Simulation summary

When LaSbO2Se in I4mm is calculated with r²SCAN, the static dielectric constant is 54.
When NiNbTe5 in Cmcm is calculated with r2SCAN+rVV10, from the Fermi surface, the mean plasma frequency is 2.95 eV.
We ran DD-r2SCANH with spin-orbit coupling on Cs2MgH4 in Pnma and found that its excess of the least direct gap over the band gap by DD-r2SCANH is 0.05 eV.
When cadmium selenocyanate in P21/c (gap: HSE06, wavelength: 589, thickness: 500) is calculated with an independent-particle absorption spectrum (r2SCAN, shifted to HSE06's gap) (remark: on HSE06's gap), the absorption coefficient at 589 nm is 0.00 per μm, the limiting solar efficiency of a film 500 nm thick is 0.0 %, the refractive index at 589 nm is 2.08, the birefringence at 589 nm is 0.452 and the Abbe number is 18.7.
We ran at 0 K, r2SCAN on WPO4N in Pmc21 and found that its largest clamped Pockels coefficient r is 19.03 pm/V, its clamped n³r in the best direction is 172.6 pm/V and its largest clamped n³r over the permittivity along the field is 15.23 pm/V.
When cubic perovskite ThTaN3 is calculated with HSE, the calculated least direct gap is 0.88 eV.
We ran r²SCAN on AcAu in Pm-3m and found that its density is 11.88 g/cm³, its energy above competing phases is 59 meV/atom, its cohesive energy is 4.31 eV/atom and its states at Fermi level is 0.53 per eV per atom.
We ran r²SCAN on cubic perovskite cesium metatantalate (remark: without LO-TO splitting) and found that its highest zone-center phonon frequency is 432 cm-1.
We ran r2SCAN+rVV10 on LiUO2(BO3) in P1 and found that its strongest Raman line above 50 cm⁻¹ is 780 cm⁻¹, its scattering efficiency of the strongest Raman line above 50 cm⁻¹ is 625.3 10⁻⁹ per cm and steradian, its scattering efficiency of all the Raman lines above 50 cm⁻¹, longitudinal ones aside is 1237.2 10⁻⁹ per cm and steradian, its share of the strongest Raman line in the area of all above 50 cm⁻¹, longitudinal ones aside is 51 % and its highest vibration at Γ, without the longitudinal shift is 1342 cm⁻¹.
We ran Boltzmann equation in PET-MAD (on a structure that the potential relaxed and DFT didn't) on NaBaP in P-62m (temperature: 300) and found that its free path beyond which half of the heat is carried at 300 K by the Boltzmann equation in a learned potential is 29.7 nm.
When La2CF in R-3m is calculated with r²SCAN, the phonon-limited resistivity at 300 K along the best direction in r2SCAN is 29.16 μΩ cm.
We ran HSE on trichlorine nitride in P63 and found that its calculated band gap is 3.7 eV.
When Ca2La3Ge3 in P63/mcm is calculated with GGA-PBEsol, the net magnetic moment is 0.1 μB/atom.
When BaPt2Ge2 in I4/mmm is calculated with r²SCAN, the density is 9.91 g/cm³, the cohesive energy is 5.00 eV/atom and the states at Fermi level is 0.487 per eV per atom.
We ran HSE on palladous chloride in Pnnm and found that its calculated band gap is 2.4 eV.
When NaBH4 in P42/nmc is calculated with r2SCAN+rVV10, the volume is 9 Å³/atom.